Simulation summary

At the ωB97M-V/SMD//B3LYP-D4 level, the acid hydrolysis of the Si–C bond in Si(OH)3-C(SiH3)3 (a cluster model of SiC or SiCO) by H3O⁺ in aqueous solution (microsolvated by 3 extra waters, 1 mol/L etchant, associative route) (remark: this method missed its lab check; probably too high, as the hydronium must stay beside the bond) shows an electronic energy of the reactant complex relative to the separated reactants of -41.1 kJ/mol, an electronic energy of the first transition state relative to the separated reactants (Si-O forms) of 21.0 kJ/mol, an electronic energy of the second transition state relative to the separated reactants (Si-C breaks and 3 H transfers) of 108.8 kJ/mol and an electronic energy of the product complex relative to the separated reactants of -97.6 kJ/mol.

According to ωB97M-V/SMD//B3LYP-D4, the aqueous cleavage of the Si-H bond of Si(AsH2)(SiH3)(OH)-H (a cluster model of silicon with arsenic) by HF (microsolvated by 3 extra waters, 1 mol/L etchant, associative route) (remark: this method missed its lab check) has an electronic energy of the reactant complex relative to the separated reactants of -31.3 kJ/mol, an electronic energy of the first transition state relative to the separated reactants (Si-F forms and H transfer) of 1.6 kJ/mol, an electronic energy of the intermediate relative to the separated reactants (adduct) of -14.7 kJ/mol, an electronic energy of the second transition state relative to the separated reactants (Si-H breaks and H transfer) of 21.4 kJ/mol and an electronic energy of the product complex relative to the separated reactants of -107.4 kJ/mol.

According to ωB97M-V/SMD//B3LYP-D4, the aqueous cleavage of the Si-C bond of SiF3-CH3 (a cluster model of a low-k organosilicate) by HF (6 further explicit waters, etchant at 1 mol/L, associative path) (remark: this method missed its lab check) has an electronic energy of the reactant complex relative to the separated reactants of -21.1 kJ/mol, an electronic energy of the first transition state relative to the separated reactants (Si-F forms and H transfer) of -17.1 kJ/mol, an electronic energy of the first intermediate relative to the separated reactants (adduct) of -52.1 kJ/mol, an electronic energy of the second transition state relative to the separated reactants (Si-O forms) of -6.8 kJ/mol, an electronic energy of the second intermediate relative to the separated reactants (adduct) of -32.9 kJ/mol and an electronic energy of the third transition state relative to the separated reactants (Si-C breaks and H transfer) of 74.9 kJ/mol.

According to ωB97M-V/SMD//B3LYP-D4, the oxidation of the Si–Ge linkage in the SiGe model compound Si(GeH3)3–GeH3 with AcOOH in H2O (single-step oxidation in 1 M etchant, 3 extra water molecules treated explicitly) (remark: this method missed its lab check) has an electronic energy of the reactant complex relative to the separated reactants of -32.9 kJ/mol, an electronic energy of the transition state relative to the separated reactants (Si-O forms, Ge-O forms, Si-Ge breaks, O-O breaks and H transfer) of 76.1 kJ/mol and an electronic energy of the product complex relative to the separated reactants of -445.9 kJ/mol.

According to ωB97M-V/SMD//B3LYP-D4, Si-Cl bond breaking in Si(OH)3-Cl (etch species: HF2⁻, solvent: water) (microsolvated by 3 extra waters, 1 mol/L etchant, associative route) (remark: this method missed its lab check) has an electronic energy of the reactant complex relative to the separated reactants of -61.8 kJ/mol, an electronic energy of the first transition state relative to the separated reactants (Si-F forms and H transfer) of -40.5 kJ/mol, an electronic energy of the intermediate relative to the separated reactants (adduct) of -73.6 kJ/mol, an electronic energy of the second transition state relative to the separated reactants (Si-Cl breaks) of -74.3 kJ/mol and an electronic energy of the product complex relative to the separated reactants of -134.6 kJ/mol.

At the ωB97M-V/SMD//B3LYP-D4 level, the aqueous GeH3-SnH3 + HF2⁻ reaction (Ge–Sn cleavage, GeSn cluster model) (extra explicit H2O: 3, etchant: 1 mol/L, pathway: direct, no adduct) (remark: this method missed its lab check) shows an electronic energy of the reactant complex relative to the separated reactants of -19.9 kJ/mol, an electronic energy of the first intermediate relative to the separated reactants (with the bond broken and a new group on the center) of 57.2 kJ/mol, an electronic energy of the second intermediate relative to the separated reactants (with the bond broken and a new group on the center) of 61.5 kJ/mol, an electronic energy of the third transition state relative to the separated reactants (H transfer) of 81.3 kJ/mol and an electronic energy of the product complex relative to the separated reactants of -10.0 kJ/mol.

According to ωB97M-V/SMD//B3LYP-D4, the aqueous cleavage of the Si-N bond of Si(NH2)2F-NHSiH3 (a cluster model of silicon nitride) by OH⁻ (1 further explicit water, etchant at 1 mol/L, associative path) (remark: this method missed its lab check; with so few waters the separated reactants lie too high, so the etchant seems too reactive) has an electronic energy of the reactant complex relative to the separated reactants of -27.9 kJ/mol, an electronic energy of the first transition state relative to the separated reactants (Si-O forms) of -8.6 kJ/mol, an electronic energy of the first intermediate relative to the separated reactants (adduct) of -89.5 kJ/mol, an electronic energy of the second transition state relative to the separated reactants (H transfer) of -39.0 kJ/mol, an electronic energy of the second intermediate relative to the separated reactants (adduct) of -46.0 kJ/mol and an electronic energy of the third transition state relative to the separated reactants (Si-N breaks and H transfer) of -43.8 kJ/mol.

According to ωB97M-V/SMD//B3LYP-D4, the aqueous cleavage of the Si-C bond of Si(OH)3-CH=CH2 (a cluster model of a low-k film, as made or after a plasma) by HF2⁻ (microsolvated by 3 extra waters, 1 mol/L etchant, associative route) (remark: this method missed its lab check) has an electronic energy of the reactant complex relative to the separated reactants of -56.9 kJ/mol, an electronic energy of the first transition state relative to the separated reactants (Si-F forms) of -10.4 kJ/mol, an electronic energy of the intermediate relative to the separated reactants (adduct) of -35.1 kJ/mol, an electronic energy of the second transition state relative to the separated reactants (Si-C breaks and H transfer) of 58.1 kJ/mol and an electronic energy of the product complex relative to the separated reactants of -155.1 kJ/mol.